Compound  System  Method  Remark  in-plane lattice parameter a constrained to the monolayer value [Å]  Dipole potential step (upper vacuum relative to lower vacuum) [mV]  out-of-plane 2D polarization (positive upward) [pC/m]
5-layer stack of BN in Ab Bc Ab Ba Cb stacking  sites lettered from the bottom, anions in capitals  DFT-LDA  not checked against measurements  2.489  -150.2  -1.330